Simulation summary

compound  space group  system  expt.  theory  remark  result
antiperovskite Sr3SnO  Pm-3m  hole carriers  -  HSE06 with spin–orbit coupling  -  highest power factor over relaxation time (300 K) 2.2 ×10¹⁰ W/(m K² s); highest power factor over relaxation time (600 K) 8.7 ×10¹⁰ W/(m K² s); highest power factor over relaxation time (900 K) 19 ×10¹⁰ W/(m K² s)
La3InGa2  P4/mmm  -  -  DFT-r2SCAN  -  plasma energy 3.3 eV; root mean square Fermi speed 0.53 ×10⁶ m/s; coupling weighted logarithmic mean phonon energy 7.7 meV; coupling weighted root mean square phonon energy 10 meV; lambda times mean square phonon energy 39 meV²; phonon energy below which half of lambda lies 8.1 meV
Ba3Sn2  P43212  -  -  r²SCAN with spin–orbit coupling  The undoped crystal's own electrons and holes change the coefficient by 10 μV/K or more up to 10¹⁹ per cm³ at 600 K and up to 10²⁰ at 900 K, and the second set's often at heavier doping and lower temperature too. Those values, of which some even have their sign reversed, hang on the gap, and on giving electrons and holes the same relaxation time. r2SCAN usually makes a gap too narrow. HSE06 gives these bands a gap of 0.71 eV  undoped conductivity over relaxation time (300 K) 3.8e-05 ×10¹⁸ per Ω m s; undoped conductivity over relaxation time (600 K) 0.028 ×10¹⁸ per Ω m s; undoped conductivity over relaxation time (900 K) 0.26 ×10¹⁸ per Ω m s
alpha-molybdenum(VI) oxide  -  O 1s XPS peak  -  DFT-HSE06  -  binding energy from the valence band top 526.96 eV
rooseveltite (bismuth arsenate)  -  -  refractive index 2.2 (rooseveltite, at 589 nm)  DFT-r2SCAN  -  electronic permittivity 4.55; ionic permittivity 37.8; refractive index 2.13; birefringence 0.074; reflectance below the gap 0.131; electronic polarisability 10.5 Å³ per formula unit
Ca2ZnWN4  Pmn21  hole carriers  -  r²SCAN with spin–orbit coupling  The holes are so heavy that they may hop rather than move in bands, which the calculation assumes  highest power factor over relaxation time (300 K) 16 ×10¹⁰ W/(m K² s); highest power factor over relaxation time (600 K) 21 ×10¹⁰ W/(m K² s); highest power factor over relaxation time (900 K) 23 ×10¹⁰ W/(m K² s)
ZnBeTe2  Pmn21  -  -  r²SCAN+rVV10  -  volume 25.2 Å³/atom
normal spinel magnesium orthotitanate  -  for T = 600 K  -  DFT-r2SCAN  -  frequency below which heat is carried in 100 nm grains (50%) 153 cm-1; frequency below which heat is carried in 100 nm grains (90%) 340 cm-1